Calculated properties

surface dissociation step Hf(NH)I* + * → HfNI* + H* on Hf/N-terminated HfN(100) | harmonic transition-state theory on rev-vdW-DF2 (remark: this method missed its lab check on barriers; the program warned about an electronic state; the barrier may be too low, as DFT didn't follow the whole path) | log10 of the forward rate constant in s⁻¹ (200 °C): 2.4 | log10 of the forward rate constant in s⁻¹ (300 °C): 4.2 | log10 of the forward rate constant in s⁻¹ (400 °C): 5.5 | log10 of the backward rate constant in s⁻¹ (300 °C, per site at unit coverages): 7.4
formation of Ta(NH3)* and (CH3)3CN* from Ta((CH3)3CN)(NH3)* on the N-terminated (10-11) facet of ε-phase TaN | harmonic transition-state theory on optB88-vdW//rev-vdW-DF2 (remark: the same calculation in rev-vdW-DF2 missed its lab check on barriers; the saddle has no imaginary mode on a rigid slab) | log10 of the forward rate constant in s⁻¹ (200 °C): 3.0 | log10 of the forward rate constant in s⁻¹ (300 °C): 4.7 | log10 of the forward rate constant in s⁻¹ (400 °C): 5.9 | log10 of the backward rate constant in s⁻¹ (300 °C, per site at unit coverages): 3.9
IrH(PF3)4* + H* -> Ir(PF3)4* + H2* on Al/Ir-terminated IrAl (110) | harmonic transition-state theory on r²SCAN+rVV10//rev-vdW-DF2 (remark: the same calculation in rev-vdW-DF2 missed its lab check on barriers; only an estimate, as no saddle converged) | log10 of the forward rate constant in s⁻¹ (200 °C, per site at unit coverages): -11.5 | log10 of the forward rate constant in s⁻¹ (300 °C, per site at unit coverages): -7.5 | log10 of the forward rate constant in s⁻¹ (400 °C, per site at unit coverages): -4.7 | log10 of the backward rate constant in s⁻¹ (300 °C, per site at unit coverages): -10.4
the reaction CH2CN(CH2)CH2* → CH2CNCH2* + CH2* on Si-terminated NiSi2(111) | harmonic transition-state theory on optB88-vdW//rev-vdW-DF2 (remark: the same calculation in rev-vdW-DF2 missed its lab check on barriers) | log10 of the forward rate constant in s⁻¹ (200 °C): -3.0 | log10 of the forward rate constant in s⁻¹ (300 °C): -0.1 | log10 of the forward rate constant in s⁻¹ (400 °C): 1.9 | log10 of the backward rate constant in s⁻¹ (300 °C, per site at unit coverages): 4.5
the reaction HBr* → Br* + H* on Mo/N-terminated β-Mo2N(001) | harmonic transition-state theory on r²SCAN+rVV10//rev-vdW-DF2 (remark: the same calculation in rev-vdW-DF2 missed its lab check on barriers; the saddle is mainly another motion than the bond's breaking) | log10 of the forward rate constant in s⁻¹ (200 °C): 12.6 | log10 of the forward rate constant in s⁻¹ (300 °C): 12.6 | log10 of the forward rate constant in s⁻¹ (400 °C): 12.6 | log10 of the backward rate constant in s⁻¹ (300 °C, per site at unit coverages): -7.9 | log10 of the reaction probability per collision from the gas (300 °C): 0.0
surface reaction RhF(ads) + H(ads) → Rh(ads) + HF(ads) on RhAl(110), Al/Rh-terminated | harmonic transition-state theory on RPBE//rev-vdW-DF2 (remark: the saddle is only one stage's, and another may be higher; DFT didn't follow the whole path) | log10 of the forward rate constant in s⁻¹ (200 °C, per site at unit coverages): 6.1 | log10 of the forward rate constant in s⁻¹ (300 °C, per site at unit coverages): 7.3 | log10 of the forward rate constant in s⁻¹ (400 °C, per site at unit coverages): 8.1 | log10 of the backward rate constant in s⁻¹ (300 °C, per site at unit coverages): 9.8
decomposition of adsorbed CH2OH to adsorbed CH2 and adsorbed OH on the Ru(0001) surface | harmonic transition-state theory on rev-vdW-DF2 (remark: this method missed its lab check on barriers) | log10 of the forward rate constant in s⁻¹ (200 °C): 8.5 | log10 of the forward rate constant in s⁻¹ (300 °C): 9.4 | log10 of the forward rate constant in s⁻¹ (400 °C): 10.0 | log10 of the backward rate constant in s⁻¹ (300 °C, per site at unit coverages): 0.2
step in which adsorbed WO2Cl2 and adsorbed SiH3 react to give adsorbed WO2Cl and adsorbed SiH3Cl on Si-terminated tetragonal WSi2(112) | harmonic transition-state theory on r²SCAN+rVV10//rev-vdW-DF2 (remark: the same calculation in rev-vdW-DF2 missed its lab check on barriers) | log10 of the forward rate constant in s⁻¹ (200 °C, per site at unit coverages): -1.0 | log10 of the forward rate constant in s⁻¹ (300 °C, per site at unit coverages): 1.3 | log10 of the forward rate constant in s⁻¹ (400 °C, per site at unit coverages): 2.9 | log10 of the backward rate constant in s⁻¹ (300 °C, per site at unit coverages): 4.2
H-transfer step from adsorbed CH2CHC to the Mo(321) surface, CH2CHC* → CHCHC* + H* | harmonic transition-state theory on r²SCAN+rVV10//rev-vdW-DF2 (remark: the same calculation in rev-vdW-DF2 missed its lab check on barriers) | log10 of the forward rate constant in s⁻¹ (200 °C): 7.9 | log10 of the forward rate constant in s⁻¹ (300 °C): 8.8 | log10 of the forward rate constant in s⁻¹ (400 °C): 9.5 | log10 of the backward rate constant in s⁻¹ (300 °C, per site at unit coverages): 3.9
H-transfer step from adsorbed CH2CHC to the Co(0001) surface, CH2CHC* → CHCHC* + H* | harmonic transition-state theory on r²SCAN+rVV10//rev-vdW-DF2 (remark: the same calculation in rev-vdW-DF2 missed its lab check on barriers) | log10 of the forward rate constant in s⁻¹ (200 °C): 7.3 | log10 of the forward rate constant in s⁻¹ (300 °C): 8.3 | log10 of the forward rate constant in s⁻¹ (400 °C): 9.1 | log10 of the backward rate constant in s⁻¹ (300 °C, per site at unit coverages): 8.3
surface dissociation step CH3O* + * → CH3* + O* on Al/Sc-terminated Al3Sc(111) | harmonic transition-state theory on RPBE//rev-vdW-DF2 | log10 of the forward rate constant in s⁻¹ (200 °C): 4.3 | log10 of the forward rate constant in s⁻¹ (300 °C): 6.1 | log10 of the forward rate constant in s⁻¹ (400 °C): 7.3 | log10 of the backward rate constant in s⁻¹ (300 °C, per site at unit coverages): -5.3
step in which adsorbed WO2Cl2 and adsorbed H react to give adsorbed WO2Cl and adsorbed HCl on W(110) | harmonic transition-state theory on RPBE//rev-vdW-DF2 (remark: a pose with a barely broken bond is lower; probably too high; no saddle, and the path may rise further) | log10 of the forward rate constant in s⁻¹ (200 °C, per site at unit coverages): -5.0 | log10 of the forward rate constant in s⁻¹ (300 °C, per site at unit coverages): -1.4 | log10 of the forward rate constant in s⁻¹ (400 °C, per site at unit coverages): 1.0
Cl-transfer step from adsorbed BHCl to the Cu(111) surface, BHCl* → BH* + Cl* | harmonic transition-state theory on RPBE//rev-vdW-DF2 | log10 of the forward rate constant in s⁻¹ (200 °C): 6.0 | log10 of the forward rate constant in s⁻¹ (300 °C): 7.2 | log10 of the forward rate constant in s⁻¹ (400 °C): 8.0 | log10 of the backward rate constant in s⁻¹ (300 °C, per site at unit coverages): 9.1
surface dissociation step CoH(PF3)* + * → Co(PF3)* + H* on Co/Si-terminated CoSi(100) | harmonic transition-state theory on rev-vdW-DF2 (remark: this method missed its lab check on barriers) | log10 of the forward rate constant in s⁻¹ (200 °C): 8.5 | log10 of the forward rate constant in s⁻¹ (300 °C): 9.4 | log10 of the forward rate constant in s⁻¹ (400 °C): 10.0 | log10 of the backward rate constant in s⁻¹ (300 °C, per site at unit coverages): 13.0
the reaction HCO* → CH* + O* on Mo/Si-terminated tetragonal MoSi2(110) | harmonic transition-state theory on r²SCAN+rVV10//rev-vdW-DF2 (remark: the same calculation in rev-vdW-DF2 missed its lab check on barriers) | log10 of the forward rate constant in s⁻¹ (200 °C): 8.5 | log10 of the forward rate constant in s⁻¹ (300 °C): 9.3 | log10 of the forward rate constant in s⁻¹ (400 °C): 9.9 | log10 of the backward rate constant in s⁻¹ (300 °C, per site at unit coverages): -5.1
the reaction CH3F* → CH3* + F* on Si-terminated TaSi2(10-12) | harmonic transition-state theory on optB88-vdW//rev-vdW-DF2 (remark: the same calculation in rev-vdW-DF2 missed its lab check on barriers) | log10 of the forward rate constant in s⁻¹ (200 °C): 5.1 | log10 of the forward rate constant in s⁻¹ (300 °C): 6.3 | log10 of the forward rate constant in s⁻¹ (400 °C): 7.2 | log10 of the backward rate constant in s⁻¹ (300 °C, per site at unit coverages): -9.9 | log10 of the reaction probability per collision from the gas (300 °C): -5.5
the reaction Ti(N(CH3)2)(NH3)(Cp)* → Ti(NH3)(Cp)* + N(CH3)2* on N/Ti-terminated TiN(100) | harmonic transition-state theory on RPBE//rev-vdW-DF2 (remark: a lower path, on which other bonds change too, may exist) | log10 of the forward rate constant in s⁻¹ (200 °C): -0.3 | log10 of the forward rate constant in s⁻¹ (300 °C): 2.1 | log10 of the forward rate constant in s⁻¹ (400 °C): 3.7 | log10 of the backward rate constant in s⁻¹ (300 °C, per site at unit coverages): 5.1
Rh(cyclo-CCHCHCHCH)(C2H4)2* → Rh(C2H4)2* + cyclo-CCHCHCHCH* on Rh(211) | harmonic transition-state theory on r²SCAN+rVV10//rev-vdW-DF2 (remark: the same calculation in rev-vdW-DF2 missed its lab check on barriers; no saddle, and the path may rise further; the slab's lower magnetic state isn't used) | log10 of the forward rate constant in s⁻¹ (200 °C): 4.7 | log10 of the forward rate constant in s⁻¹ (300 °C): 6.3 | log10 of the forward rate constant in s⁻¹ (400 °C): 7.5
step in which adsorbed IrF6 and adsorbed H react to give adsorbed IrF5 and adsorbed HF on Ir(211) | harmonic transition-state theory on rev-vdW-DF2 (remark: this method missed its lab check on barriers; only an estimate, as no saddle converged) | log10 of the forward rate constant in s⁻¹ (200 °C, per site at unit coverages): 4.1 | log10 of the forward rate constant in s⁻¹ (300 °C, per site at unit coverages): 5.9 | log10 of the forward rate constant in s⁻¹ (400 °C, per site at unit coverages): 7.3 | log10 of the backward rate constant in s⁻¹ (300 °C, per site at unit coverages): -1.2
the reaction HF* → F* + H* on Si-terminated Mo5Si3(110) | harmonic transition-state theory on RPBE//rev-vdW-DF2 | log10 of the forward rate constant in s⁻¹ (200 °C): 7.0 | log10 of the forward rate constant in s⁻¹ (300 °C): 7.8 | log10 of the forward rate constant in s⁻¹ (400 °C): 8.3 | log10 of the backward rate constant in s⁻¹ (300 °C, per site at unit coverages): -2.3 | log10 of the reaction probability per collision from the gas (300 °C): -5.6
SiH2CH3* → SiHCH3* + H* on C49 TiSi2(021) (Si-terminated, a < c < b setting) | harmonic transition-state theory on optB88-vdW//rev-vdW-DF2 (remark: the same calculation in rev-vdW-DF2 missed its lab check on barriers) | log10 of the forward rate constant in s⁻¹ (200 °C): 8.5 | log10 of the forward rate constant in s⁻¹ (300 °C): 9.2 | log10 of the forward rate constant in s⁻¹ (400 °C): 9.8 | log10 of the backward rate constant in s⁻¹ (300 °C, per site at unit coverages): 9.1
reaction TiI4* + SiCl3* → TiI3* + SiCl3I* on Si-terminated TiSi(210) (axes b < c < a) | harmonic transition-state theory on r²SCAN+rVV10//rev-vdW-DF2 (remark: the same calculation in rev-vdW-DF2 missed its lab check on barriers; close to its periodic image, so may depend on the cell's size; a lower path, on which other bonds change too, may exist; a much lower path may exist) | log10 of the forward rate constant in s⁻¹ (200 °C, per site at unit coverages): -12.8 | log10 of the forward rate constant in s⁻¹ (300 °C, per site at unit coverages): -8.3 | log10 of the forward rate constant in s⁻¹ (400 °C, per site at unit coverages): -5.1 | log10 of the backward rate constant in s⁻¹ (300 °C, per site at unit coverages): 3.3
conversion of Al(N(CH3)2)3* and TiI4* to Al(N(CH3)2)3I* and TiI3* on aluminum-terminated γ-TiAl(110) | harmonic transition-state theory on RPBE//rev-vdW-DF2 (remark: may include the slab's own magnetism; an adsorbed state has a lower form, perhaps behind a barrier; the program warned about an electronic state; close to its periodic image, so may depend on the cell's size; a lower minimum lies just before the saddle) | log10 of the forward rate constant in s⁻¹ (200 °C, per site at unit coverages): 11.3 | log10 of the forward rate constant in s⁻¹ (300 °C, per site at unit coverages): 11.3 | log10 of the forward rate constant in s⁻¹ (400 °C, per site at unit coverages): 11.4
surface decomposition of CH3NH2* to CH2NH2* + H* on the Si termination of Mo3Si(110) | harmonic transition-state theory on r²SCAN+rVV10//rev-vdW-DF2 (remark: the same calculation in rev-vdW-DF2 missed its lab check on barriers) | log10 of the forward rate constant in s⁻¹ (200 °C): -2.5 | log10 of the forward rate constant in s⁻¹ (300 °C): 0.1 | log10 of the forward rate constant in s⁻¹ (400 °C): 2.0 | log10 of the backward rate constant in s⁻¹ (300 °C, per site at unit coverages): 3.1 | log10 of the reaction probability per collision from the gas (300 °C): -5.7